Calculated properties

Crystal	System	Theory	Remark	Result
amorphous HfO2 with 6.7 OH per nm²	reaction Hf(NMe2)4 → HfC8H24N4(H)* (in which the surface's O-H bond parts, with what it took from the surface in brackets; Hf(NMe2)4 = tetrakis(dimethylamido)hafnium) at a full inhibitor layer of HCOOH (bound by HCOOH + OH* → CHO2* + H2O; 6.7 per nm²), less one molecule per cell,, 1.19 nm² cell	r²SCAN+rVV10	not checked against measurements; one patch of a glass that a learned potential made	reaction energy from the separated reactants to the adsorbed products -1.05 eV
amorphous SiO2 film surface with an areal OH density of 4.1/nm²	reaction O-H* + Cu(dmap)2 → O-Cu(dmap)* + Hdmap (Cu(dmap)2 = bis(1-dimethylamino-2-propoxo)copper) at a full inhibitor layer of (dimethylamino)trimethylsilane (bound by SiMe3(NMe2) + H* → SiC3H9* + C2H7N; 2.8 per nm²), less one molecule per cell,, simulation cell cross-section 1.45 nm²	r²SCAN+rVV10	not checked against measurements; one patch of a glass that a learned potential made; the slab has a lower form	energy of the separated products relative to the separated reactants 0.39 eV